First-principles data

DFT-PBEsol run on cadmium metastannate (CdSnO3) (space group C2/m, No. 12), -1.6% biaxial strain in the (100) plane finished: unit-cell parameter a = 12.15 Å, lattice parameter b = 3.205 Å, cell length c = 7.221 Å, crystal density = 6.888 g/cm³, nearest-neighbor distance averaged over all atoms = 2.055 Å, shortest O nearest-neighbour distance = 1.986 Å; vs lab value: unstrained CdSnO3 (perovskite type, Pnma): density = 7.615 g/cm³ (X-ray cell volume)